Formula	Symmetry	System	Theory	Result
GeSe	Pbam	carriers: electrons	HSE06	minimum vertical separation between the two lowest conduction bands near the CBM (HSE06, up to 5 eV) 0.06 eV; intralayer electron mass anisotropy ratio (heaviest/lightest direction) from the HSE06 hybrid functional 8.6; HSE06 electron effective mass along the lightest in-plane direction 0.14 m_e
orthorhombic Ba3 Bi4	Fdd2	temperature: 600, bands: hse06	Boltzmann transport with scattering in proportion to the density of states (r2SCAN's bands fitted to HSE06's, with spin-orbit coupling)	thermopower of the undoped material at 600 K with DOS-proportional scattering -138 μV K⁻¹
orthorhombic Ni1 O4 Pt1 Zn1	Imma	temperature: 300, grain: 50	Boltzmann equation in PET-OMat, on a structure that the potential relaxed and DFT didn't	ratio of coherences' conductivity κC to total lattice thermal conductivity at 300 K (Boltzmann equation, machine-learned force field) 0.75 %; relative contribution of four-phonon processes to the scattering of heat-carrying modes at 300 K, from the Boltzmann transport equation with a machine-learned potential 6.9 %; cutoff MFP giving half of the total lattice thermal conductivity at 300 K by the BTE with a machine-learned force field 161.9 nm; 300 K lattice thermal conductivity (LTC) along a from the Peierls–Boltzmann equation using a machine-learned potential 39.03 W/m·K; lattice thermal conductivity κb at 300 K from BTE calculations with an ML potential 20.40 W/m·K; lattice thermal conductivity along the c axis at 300 K (BTE, MLIP) 25.83 W/m·K
orthorhombic Ag1 Cu7	Pmmm	(1 1 1) surface	r2SCAN	E_surf 1.5 J/m2